Simulation summary

ZrMn6Ge5Sb in P-6m2, no. 187 / DFT-r2SCAN / elastic constant C11: 237 GPa / elastic constant C12: 75.9 GPa / elastic constant C13: 56.6 GPa / elastic constant C33: 275 GPa / elastic constant C44: 78.7 GPa
Sr4AlTaO8 in Cmmm, no. 65 / DFT-r2SCAN / elastic constant C44: 75.2 GPa / elastic constant C55: 84.5 GPa / elastic constant C66: 73.5 GPa
MgZnTe2 in Cm, no. 8 / r2SCAN+rVV10 / elastic constant C11: 71.9 GPa / elastic constant C12: 27.9 GPa / elastic constant C13: 34.1 GPa / elastic constant C22: 68.7 GPa / elastic constant C23: 33.4 GPa / elastic constant C33: 67.4 GPa
MgHfZn4 in P6/mmm / DFT-r2SCAN / elastic constant C11: 207 GPa / elastic constant C12: 47.6 GPa / elastic constant C13: 30.3 GPa / elastic constant C33: 135 GPa / elastic constant C44: 33.4 GPa
VCoIr in P63/mmc / DFT-r2SCAN / elastic constant C11: 477 GPa / elastic constant C12: 183 GPa / elastic constant C13: 118 GPa / elastic constant C33: 577 GPa / elastic constant C44: 116 GPa
Hf2Ta2AlC3 in P63/mmc, no. 194 / DFT-r2SCAN / elastic constant C11: 446 GPa / elastic constant C12: 104 GPa / elastic constant C13: 120 GPa / elastic constant C33: 395 GPa / elastic constant C44: 173 GPa
Sr2Au4GeSi3 in P-4m2, no. 115 / DFT-r2SCAN / elastic constant C11: 132 GPa / elastic constant C12: 55.9 GPa / elastic constant C13: 76.2 GPa / elastic constant C33: 142 GPa / elastic constant C44: 29.6 GPa / elastic constant C66: 30.5 GPa
Na2NpGeO6 in P42/m / DFT-r2SCAN / elastic constant C11: 131 GPa / elastic constant C12: 49.2 GPa / elastic constant C13: 41.4 GPa / elastic constant C33: 90.3 GPa / elastic constant C44: 1.1 GPa / elastic constant C66: 53.4 GPa
Bi(HSeO3)(SeO3) in Cmc21, no. 36 / r2SCAN+rVV10 / elastic constant C44: 2.3 GPa / elastic constant C55: 1.0 GPa / elastic constant C66: 12.2 GPa
C6H6CoNO3P in P-1, no. 2 / r2SCAN+rVV10 / elastic constant C44: 7.0 GPa / elastic constant C55: 7.9 GPa / elastic constant C66: 12.2 GPa / elastic constant C14: 3.5 GPa / elastic constant C15: 2.8 GPa / elastic constant C16: -1.4 GPa
VNiAs in P-62m / DFT-r2SCAN / elastic constant C11: 255 GPa / elastic constant C12: 101 GPa / elastic constant C13: 113 GPa / elastic constant C33: 240 GPa / elastic constant C44: 84.4 GPa
WSi2O6 in C2/c, no. 15 / r2SCAN+U (remark: elastically unstable) / elastic constant C11: 191 GPa / elastic constant C12: 87.4 GPa / elastic constant C13: 46.0 GPa / elastic constant C22: 168 GPa / elastic constant C23: 64.5 GPa / elastic constant C33: 229 GPa
6-manganese tetraphosphide / DFT-r2SCAN / elastic constant C45: 1.5 GPa / elastic constant C46: 8.4 GPa / elastic constant C56: -0.6 GPa
Ba2RhPdSn4 in Amm2, no. 38 / DFT-r2SCAN / elastic constant C11: 89.2 GPa / elastic constant C12: 60.8 GPa / elastic constant C13: 33.4 GPa / elastic constant C22: 105 GPa / elastic constant C23: 35.9 GPa / elastic constant C33: 69.7 GPa
FePd5Se in P4/mmm, no. 123 / DFT-r2SCAN / elastic constant C11: 200 GPa / elastic constant C12: 129 GPa / elastic constant C13: 127 GPa / elastic constant C33: 189 GPa / elastic constant C44: 63.7 GPa / elastic constant C66: 65.4 GPa
Ag9BS6 in P1, no. 1 / DFT-r2SCAN / elastic constant C11: 74.7 GPa / elastic constant C12: 47.2 GPa / elastic constant C13: 44.5 GPa / elastic constant C22: 86.5 GPa / elastic constant C23: 48.5 GPa / elastic constant C33: 75.9 GPa